Calculated properties

At the r2SCAN molecular dynamics level, a recoiling Si atom in carborundum (SiC) (P63mc) (4H phase, one MD run in a 192-atom cell at 0 K, primary knock-on atom at one of the nonequivalent lattice sites with 4 carbon neighbours, launched with 42.8 eV roughly 3° from [000-1] and 68° from head-on with a bonded atom, its line of flight missing the carbon atom 3.1 Å ahead by 0.2 Å) shows a ΔE_pot at 37.72 fs (relative to the pristine crystal) of 29.02 eV, a ΔE_pot at 54.44 fs (relative to the pristine crystal) of 29.41 eV, a ΔE_pot at 81.97 fs (relative to the pristine crystal) of 17.98 eV, a ΔE_pot at 122.39 fs (relative to the pristine crystal) of 22.84 eV, a ΔE_pot at 185.06 fs (relative to the pristine crystal) of 20.05 eV and a ΔE_pot at 275.85 fs (relative to the pristine crystal) of 18.70 eV.
At the RPBE on r2SCAN geometries level, a recoiling W atom in tungsten(IV) selenide (WSe2) (2H stacking, PKA with 6 bonded Se, 150-atom cell, 0 K, lattice from r2SCAN+rVV10, launched along [-1 0.52 0.48 0.11] (36° from a bonded neighbour), path 0.9 Å from the W atom 3.2 Å in front, one trajectory with 51.4 eV recoil energy) (remark: not checked against measurements) shows a trajectory maximum of E_pot − E_pot(perfect crystal) of 36.85 eV.
According to HSE06 on r2SCAN geometries, a recoiling F atom in aluminium trifluoride (AlF3) (α-AlF3, 2 Al neighbours, 176-atom supercell at 0 K, PKA direction ≈3° from [11-20], 39° from the closest bond direction, impact parameter 0.2 Å with the F atom 4.8 Å ahead, single trajectory at E_PKA = 22.6 eV) (remark: not checked against measurements) has a trajectory maximum of E_pot − E_pot(perfect crystal) of 18.13 eV.
According to r2SCAN molecular dynamics, a recoiling Te atom in Sb2Te3 (tetradymite structure, bonded to 6 Sb, 140-atom cell at 0 K, at r2SCAN+rVV10's lattice, kicked along [0.66 -1 0.34 -0.02], 48° from pointing at a bonded neighbour, on a line that passes 0.9 Å from the Te atom 4.2 Å ahead, one trajectory after a recoil of 15.7 eV) has a ΔE_pot at 7.51 fs (relative to the pristine crystal) of 0.28 eV, a ΔE_pot at 12.18 fs (relative to the pristine crystal) of 0.74 eV, a ΔE_pot at 16.94 fs (relative to the pristine crystal) of 1.44 eV, a ΔE_pot at 24.33 fs (relative to the pristine crystal) of 2.90 eV, a ΔE_pot at 35.02 fs (relative to the pristine crystal) of 5.18 eV and a ΔE_pot at 54.33 fs (relative to the pristine crystal) of 7.67 eV.
At the HSE06 on r2SCAN geometries level, a recoiling Si atom in silicon(IV) oxide (SiO2) (180-atom α-quartz-type supercell at 0 K, 35.7 eV transferred to a primary knock-on atom with 4 bonded O neighbors, impulse tilted approx. 3° from [11-20] and 56° from the direction toward one of them, Si atom at forward distance 4.9 Å and perpendicular distance 0.3 Å, individual trajectory) (remark: not checked against measurements) shows a trajectory maximum of E_pot − E_pot(perfect crystal) of 29.26 eV.
At the PBEsol on r2SCAN geometries level, a recoiling Ga atom in ordered In0.5Ga0.5As (CuAu-ordered zinc blende, PKA bonded to 4 As, 144-atom supercell, 0 K, recoil along [0.32 -1 -0.62], 23° from the nearest bond direction, impact parameter 1.0 Å to the As atom 2.3 Å ahead, single trajectory at E_PKA = 24.8 eV) (remark: not checked against measurements) shows a trajectory maximum of E_pot − E_pot(perfect crystal) of 17.44 eV.
According to r2SCAN molecular dynamics, a recoiling Mo atom in moly disulfide (MoS2) (2H form, one trajectory with 15.7 eV transferred to an atom bound to 6 sulfur atoms, supercell of 150 atoms at 0 K on the r2SCAN+rVV10 lattice, initial momentum approx. 3° off [0001] and 48° off the direction toward a bonded neighbour, its line passing 0.2 Å from the S site 4.7 Å further on) has a ΔE_pot at 70.31 fs (relative to the pristine crystal) of 10.16 eV, a ΔE_pot at 101.7 fs (relative to the pristine crystal) of 10.66 eV, a ΔE_pot at 152.68 fs (relative to the pristine crystal) of 12.18 eV, a ΔE_pot at 226.99 fs (relative to the pristine crystal) of 11.55 eV and a ΔE_pot at 343.77 fs (relative to the pristine crystal) of 10.22 eV.
At the PBEsol on r2SCAN geometries level, a recoiling In atom in InP (F-43m) (bonded to 4 P, 144-atom cell at 0 K, kicked along [0.27 -0.77 1], 48° from pointing at a bonded neighbour, on a line that passes 1.0 Å from the In atom 4.0 Å ahead, one trajectory after a recoil of 15.7 eV) (remark: not checked against measurements) shows a trajectory maximum of E_pot − E_pot(perfect crystal) of 10.76 eV.
At the HSE06 on r2SCAN geometries level, a recoiling B atom in boron nitride (BN) (h-BN structure, bonded to 3 N, 192-atom cell, 0 K, r2SCAN+rVV10 lattice parameters, PKA direction [-0.54 -0.46 1 0.4] in four-index notation, 43° off-bond, 0.8 Å impact parameter on the B atom 5.0 Å ahead, individual trajectory, recoil energy 32.6 eV) (remark: not checked against measurements) shows a trajectory maximum of E_pot − E_pot(perfect crystal) of 27.63 eV.
At the r2SCAN level, a recoiling Ga atom in gallium(III) antimonide (GaSb) (F-43m) (11.9 eV PKA bonded to 4 Sb, 144-atom supercell, 0 K, recoil along [1 1 0.17], 28° from the direction to a bonded neighbor, impact parameter 0.5 Å relative to the Ga atom 4.3 Å ahead, single trajectory) (remark: not checked against measurements) shows a trajectory maximum of E_pot − E_pot(perfect crystal) of 9.91 eV.
According to r2SCAN molecular dynamics, a recoiling W atom in tungsten(IV) sulfide (WS2) (2H polytype, 6-fold S-coordinated, 150-atom supercell at 0 K, r2SCAN+rVV10 lattice constants, recoil along [0.69 0.31 -1 -0.51], 31° from the nearest bond direction, impact parameter 1.2 Å to the S atom 2.1 Å ahead, single trajectory at a 17.2 eV recoil) has a ΔE_pot at 96.65 fs (relative to the pristine crystal) of 12.47 eV, a ΔE_pot at 141.95 fs (relative to the pristine crystal) of 13.91 eV, a ΔE_pot at 210.62 fs (relative to the pristine crystal) of 13.85 eV, a ΔE_pot at 312.8 fs (relative to the pristine crystal) of 12.91 eV, a ΔE_pot at 469.61 fs (relative to the pristine crystal) of 12.30 eV and a ΔE_pot at 707.58 fs (relative to the pristine crystal) of 12.07 eV.
According to RPBE on r2SCAN geometries, a recoiling Hf atom in hafnium(IV) oxide (HfO2) (baddeleyite, monoclinic angle β = 99°, a < b < c, 7 O nearest neighbours, 192-atom box at 0 K, PKA kicked along [0.39 -0.19 -1], 57° off the direction to a bonded neighbour, path passing 1.2 Å from the O atom 3.5 Å in front, single trajectory with a 42.8 eV PKA) (remark: not checked against measurements; may be off, as a trajectory didn't conserve energy well) has a trajectory maximum of E_pot − E_pot(perfect crystal) of 29.41 eV.